Simulation summary

KNa2CrF6 (P4mm); r2SCAN+U; mean atomic volume: 13.8 Å3/atom